First-principles data

With DFT (r2SCAN), we obtain for orthorhombic Y₂Zn₄Al₃ (space group Cmce) a calculated band gap of 0.00 eV.
Calculations on orthorhombic Cs₃ClF₆ (space group Immm) with r2SCAN shifted to the HSE06 gap yield an onset of direct absorption at 1 per μm of 4.41 eV, a calculated onset above band gap of 0.18 eV, an onset of direct absorption at 10 per μm of 6.62 eV, a direct absorption at 589 nm of 0.00 per μm and an efficiency of an ideal solar cell 0.5 μm thick by direct absorption of 0.0 %.
With DFT (r2SCAN), we obtain for cubic La₁₂Ni₆Ga (space group Im-3) a mean Bader charge (La) of 0.87 e, a mean Bader charge (Ni) of -1.36 e and a mean Bader charge (Ga) of -1.80 e.
Calculations on triclinic PdB₂S₄O₁₆ (space group P-1) with r2SCAN+rVV10 yield a field gradient Vzz (B) of 0.185 ×10²¹ V/m², a field gradient's asymmetry (B) of 0.73, a quadrupole coupling size (B) of 0.182 MHz and a highest NQR line (B) of 0.099 MHz.